First-principles data

compound; space group; case; functional; result
SnBe2SiAs4; I-4; +0.8% equibiaxial strain in (110); DFT (r2SCAN); "E(ε) − E(0) 1.426 meV/atom; mean in-plane stress σ_∥ (positive = tensile) 1.363 GPa"
ordered GaP0.25As0.75; Pm; -; PET-OMAD-S (machine-learned potential); "Voigt–Reuss–Hill shear modulus 38.43 GPa; Hill-averaged Young's modulus 96.68 GPa; Poisson's ratio (Hill) 0.258; empirically estimated Vickers hardness 5.802 GPa; polycrystalline longitudinal sound velocity 4.836 km s⁻¹; transverse wave speed c_T in a polycrystalline solid 2.761 km s⁻¹"
GaNiIr2; P4/mmm; -; OFR2; "DOS near E_F (about ±0.2 eV) 0.771 states/eV per atom; mean carrier speed at the Fermi energy 3.349 10⁵ m/s"
SnPb3Se4; R-3m; -; DFT (PBEsol); "unit-cell parameter a 4.284 Å; lattice constant c 42.00 Å; crystal density 7.881 g/cm^3; ⟨d_NN⟩ 3.021 Å"
Zn2Li2RbCsS4; C2; -; DFT (r2SCAN); "hole effective mass (harmonic mean over directions) 0.734 m_e; highest Gamma-point phonon wavenumber of the calculated cell 351.6 1/cm; RbLiZnS2–CsLiZnS2 mixing energy (C2/c endmembers as reference) 3.749 meV/atom"
La2Ag2SiZn; P3m1; in the La2Ag2SiSn lattice; DFT (r2SCAN); average Zn-site bond length (3 nearest neighbors) 2.689 Å
GaCs2Cl5; I4mm; in the Cs2InCl5 lattice; hybrid DFT (HSE06); computed E_g 4.96 eV
VReS3Te; P3m1; on the lattice of MoReS3Te; DFT (LDA); net spin moment 0.00 μB/atom